At the PBEsol level, SiO2(101)-supported Zn_3 (α-cristobalite phase, 2.4 –OSiMe3 and 2.4 –OH per nm² of surface) (lowest-energy structure found, unreacted with the surface) (remark: the same calculation in r2SCAN+rVV10 missed its lab check; an atom lies within the surface; includes the cost of raising sunken adatoms to the surface) shows an E_b = [n E_adatom/slab − E_cluster/slab − (n − 1) E_slab]/n of 0.19 eV. According to r2SCAN+rVV10, the reaction Si-H + H2S → Si-SH + H2 of one molecule with one Si-H bond in non-crystalline SiC hydrogenated to 42 at.% H (cell formula Si40C44H60) (one typical 1.49 Å Si–H bond, bonded neighbours: 2 H and 2 C for the target Si, 1 Si for the outgoing H) (remark: not checked against measurements; the glass is a bond-switching model) has an energy of the molecular precursor state relative to the gas-phase molecule plus the empty glass of 0.30 eV. At the DD-RSH-CAM level, an interstitial N atom (N_i) in tellurobismuthite (Bi2Te3) (remark: a lower state may be missing; spin-orbit coupling matters here, and is left out; this method missed its lab check) shows an E(0/−1) - E_VBM of 0.01 eV and an E_CBM - E(0/−1) of 0.68 eV. At the r²SCAN level, an O atom (bonded to 2 In and 2 Ga; 2.91 Å from the defect) at interstitial H (charge +1; as a hydroxyl; nearest metals In at 2.5 Å, In at 2.6 Å, In at 2.8 Å, Ga at 2.9 Å and In at 3.0 Å) in amorphous In-Ga oxide (In:Ga = 2:1) (remark: such values missed their lab check; a learned potential made the glass; includes a lasting rearrangement of the glass) shows a ¹⁷O C_Q of 2.13 MHz and an electric-field-gradient (EFG) asymmetry η of 0.28. According to LAK on r2SCAN geometries, an O atom (bonded to 1 In and 2 Zn; 3.36 Å from the defect) at an O vacancy (charge 0; the missing O was bonded to 1 In and 2 Zn; nearest metals Zn at 1.4 Å, Zn at 1.7 Å, In at 1.9 Å, Zn at 3.4 Å and Zn at 3.5 Å) in amorphous oxide of In and Zn in the atomic ratio 1:1 (remark: such values missed their lab check; a learned potential made the glass) has a ¹⁷O C_Q of 4.17 MHz. At the harmonic transition-state theory on r2SCAN+rVV10//rev-vdW-DF2 level, the reaction CH3CH2I* → C2H5* + I* on Ru(0001) precovered with 1.3 PhEt per nm² (1.59 nm² cell, PhEt: ethylbenzene) (remark: the same calculation in rev-vdW-DF2 missed its lab check on clean surfaces' barriers) shows a log10 k_fwd (s⁻¹) at 200 °C of 9.9, a log10 k_fwd (s⁻¹) at 300 °C of 10.5, a log10 k_fwd (s⁻¹) at 400 °C of 10.9 and a log10(k_rev/s⁻¹) at 300 °C, per site at unit coverages of -4.3. At the HSE06-D3(BJ)//r2SCAN+rVV10 with a ωB97M-V cluster correction level, the reaction N-SiH2(NEt2)* + NH2 → N-SiH2(NH2)* + NEt2 (ligand's substitution by a radical; following N-H* + SiH2(NEt2)2 → N-SiH2(NEt2)* + HNEt2; the grafted Si is bonded to one NH of the surface) on β-Si3N4(0001) surface with 6.0 NH2/nm² and 6.0 NH/nm² (1.50 nm² slab cell) (remark: not checked against measurements) shows an energy of the separated products relative to the separated reactants of -0.48 eV, an energy change from separated reactants to products still adsorbed on the surface of -0.77 eV and an E_des of the gaseous product of 0.29 eV. At the LAK on r2SCAN geometries level, a Zn atom (bonded to 5 O at 1.97 to 2.24 Å) in amorphous In-Zn oxide (In:Zn = 5:1) (defect-free, quenched sample 7) (remark: such values missed their lab check; a learned potential made the glass) shows a ⁶⁷Zn quadrupole coupling constant (C_Q) of -18.0 MHz. At the rev-vdW-DF2 level, atomic H adsorbed on Al/Ni-terminated NiAl(110) precovered with 3.0 (EtCp) per nm² (simulation cell of 1.64 nm² in the surface plane) (remark: this method missed its lab check on clean surfaces; the clean surface's cell may differ in width) shows a shift in adsorption energy vs. the clean surface (positive if weaker) of -0.03 eV. According to r2SCAN + T-matrix and Boltzmann transport, an Ag atom occupying an Al lattice site (Ag_Al) in AlN (charge state +1, 3 unpaired electrons, free-carrier scattering neglected, defect concentration 1 × 10²⁰ cm⁻³, directionally averaged) (remark: this method missed its lab check on dopants that give free carriers; leaves out scattering by the defect's spin or reorientation) has a lattice thermal conductivity κ_L at 300 K in the mass-only approximation for defect scattering of 148 W/m-K. At the r²SCAN level, an interstitial Cl atom (Cl_i) in C-type La2O3 (remark: the guest may have taken a host atom's site) shows a Bader charge on Cl for defect charge state q = -1 of -0.75 e. According to ωB97M-V/SMD//B3LYP-D4 with no outer waters, the [Ir(C2H7NO)(H2O)4]3+ cation in aqueous media (octahedral, singlet, ligand bound by 1 alcohol OH and 1 amine N, protonated at coordinated alcohol O; ligand, in any protonation state: ethanolamine) has a q_IAO(Ir) of 1.33 e, an intrinsic atomic orbital charge on the ethanolamine ligand of 0.67 e, an average intrinsic atomic orbital (IAO) charge per coordinated water molecule of 0.25 e and a max q_IAO(H) of 0.458 e.